First-principles data

[r2SCAN, harmonic] NaLaTa2O7 (space group Imma): lowest Γ-point optical phonon frequency (r2SCAN, negative if imaginary) = -37 1/cm, maximum Γ-point phonon frequency ω_max (r²SCAN, no non-analytic term correction) = 890 1/cm, min. cell-doubling phonon freq. (r2SCAN, imaginary as negative) = -29 1/cm, softest unstable phonon frequency calculated with the r2SCAN functional (negative, or 0 if there is none) = -37 1/cm, upper limit of the r2SCAN phonon spectrum = 897 1/cm
[r2SCAN, harmonic] Sr2SnGe3P6O24 (space group Cm): lowest Γ-point optical phonon frequency (r2SCAN, negative if imaginary) = 22 1/cm, maximum Γ-point phonon frequency ω_max (r²SCAN, no non-analytic term correction) = 1208 1/cm, min. cell-doubling phonon freq. (r2SCAN, imaginary as negative) = -43 1/cm, softest unstable phonon frequency calculated with the r2SCAN functional (negative, or 0 if there is none) = -43 1/cm, upper limit of the r2SCAN phonon spectrum = 1225 1/cm
[r2SCAN, harmonic] Li2MoO4 (space group Fd-3m): lowest Γ-point optical phonon frequency (r2SCAN, negative if imaginary) = 128 1/cm, maximum Γ-point phonon frequency ω_max (r²SCAN, no non-analytic term correction) = 910 1/cm, min. cell-doubling phonon freq. (r2SCAN, imaginary as negative) = 75 1/cm, softest unstable phonon frequency calculated with the r2SCAN functional (negative, or 0 if there is none) = 0 1/cm, upper limit of the r2SCAN phonon spectrum = 926 1/cm, r2SCAN phonon frequency averaged over all modes = 381 1/cm
[r2SCAN, harmonic] cubic perovskite barium stannate: lowest Γ-point optical phonon frequency (r2SCAN, negative if imaginary) = 132 1/cm, maximum Γ-point phonon frequency ω_max (r²SCAN, no non-analytic term correction) = 615 1/cm, min. cell-doubling phonon freq. (r2SCAN, imaginary as negative) = 77 1/cm, softest unstable phonon frequency calculated with the r2SCAN functional (negative, or 0 if there is none) = 0 1/cm, upper limit of the r2SCAN phonon spectrum = 754 1/cm, r2SCAN phonon frequency averaged over all modes = 291 1/cm; vs measured: highest zone-centre phonon 723 cm⁻¹ (cubic perovskite, single crystal, LO3 mode, flux-grown, far-IR spectroscopy)
[r2SCAN+rVV10, harmonic] Ba4Sr12LaAsS16 (space group I4/m): lowest Γ-point optical phonon frequency (r2SCAN, negative if imaginary) = 51 1/cm, maximum Γ-point phonon frequency ω_max (r²SCAN, no non-analytic term correction) = 263 1/cm, min. cell-doubling phonon freq. (r2SCAN, imaginary as negative) = 31 1/cm, softest unstable phonon frequency calculated with the r2SCAN functional (negative, or 0 if there is none) = 0 1/cm, upper limit of the r2SCAN phonon spectrum = 282 1/cm, r2SCAN phonon frequency averaged over all modes = 152 1/cm
[r2SCAN+rVV10, harmonic] Hf2SbSe6 (space group P-31m): lowest Γ-point optical phonon frequency (r2SCAN, negative if imaginary) = 45 1/cm, maximum Γ-point phonon frequency ω_max (r²SCAN, no non-analytic term correction) = 219 1/cm, min. cell-doubling phonon freq. (r2SCAN, imaginary as negative) = 21 1/cm, softest unstable phonon frequency calculated with the r2SCAN functional (negative, or 0 if there is none) = 0 1/cm, upper limit of the r2SCAN phonon spectrum = 227 1/cm, r2SCAN phonon frequency averaged over all modes = 130 1/cm
[r2SCAN, harmonic] ZnWN2 (space group P63mc): lowest Γ-point optical phonon frequency (r2SCAN, negative if imaginary) = 50 1/cm, maximum Γ-point phonon frequency ω_max (r²SCAN, no non-analytic term correction) = 873 1/cm, min. cell-doubling phonon freq. (r2SCAN, imaginary as negative) = 35 1/cm, softest unstable phonon frequency calculated with the r2SCAN functional (negative, or 0 if there is none) = 0 1/cm, upper limit of the r2SCAN phonon spectrum = 873 1/cm, r2SCAN phonon frequency averaged over all modes = 395 1/cm
[r2SCAN, harmonic] Be3ScN3 (space group P63/mmc): lowest Γ-point optical phonon frequency (r2SCAN, negative if imaginary) = 127 1/cm, maximum Γ-point phonon frequency ω_max (r²SCAN, no non-analytic term correction) = 1122 1/cm, min. cell-doubling phonon freq. (r2SCAN, imaginary as negative) = 78 1/cm, softest unstable phonon frequency calculated with the r2SCAN functional (negative, or 0 if there is none) = 0 1/cm, upper limit of the r2SCAN phonon spectrum = 1124 1/cm, r2SCAN phonon frequency averaged over all modes = 530 1/cm
[r2SCAN, harmonic] Al2HfGe (space group I4/mmm): lowest Γ-point optical phonon frequency (r2SCAN, negative if imaginary) = 91 1/cm, maximum Γ-point phonon frequency ω_max (r²SCAN, no non-analytic term correction) = 329 1/cm, min. cell-doubling phonon freq. (r2SCAN, imaginary as negative) = 71 1/cm, softest unstable phonon frequency calculated with the r2SCAN functional (negative, or 0 if there is none) = 0 1/cm, upper limit of the r2SCAN phonon spectrum = 372 1/cm, r2SCAN phonon frequency averaged over all modes = 196 1/cm
[r2SCAN, harmonic] PtNiFe (space group Imm2): lowest Γ-point optical phonon frequency (r2SCAN, negative if imaginary) = 137 1/cm, maximum Γ-point phonon frequency ω_max (r²SCAN, no non-analytic term correction) = 231 1/cm, min. cell-doubling phonon freq. (r2SCAN, imaginary as negative) = 58 1/cm, softest unstable phonon frequency calculated with the r2SCAN functional (negative, or 0 if there is none) = 0 1/cm, upper limit of the r2SCAN phonon spectrum = 276 1/cm, r2SCAN phonon frequency averaged over all modes = 167 1/cm
[r2SCAN, harmonic] CaBAsO5 (space group P3_1): lowest Γ-point optical phonon frequency (r2SCAN, negative if imaginary) = 74 1/cm, maximum Γ-point phonon frequency ω_max (r²SCAN, no non-analytic term correction) = 1176 1/cm, min. cell-doubling phonon freq. (r2SCAN, imaginary as negative) = 64 1/cm, softest unstable phonon frequency calculated with the r2SCAN functional (negative, or 0 if there is none) = 0 1/cm, upper limit of the r2SCAN phonon spectrum = 1190 1/cm, r2SCAN phonon frequency averaged over all modes = 483 1/cm
[r2SCAN, harmonic] VSbO5 (space group C2/c): lowest Γ-point optical phonon frequency (r2SCAN, negative if imaginary) = 26 1/cm, maximum Γ-point phonon frequency ω_max (r²SCAN, no non-analytic term correction) = 961 1/cm, min. cell-doubling phonon freq. (r2SCAN, imaginary as negative) = 46 1/cm, softest unstable phonon frequency calculated with the r2SCAN functional (negative, or 0 if there is none) = 0 1/cm, upper limit of the r2SCAN phonon spectrum = 1003 1/cm, r2SCAN phonon frequency averaged over all modes = 416 1/cm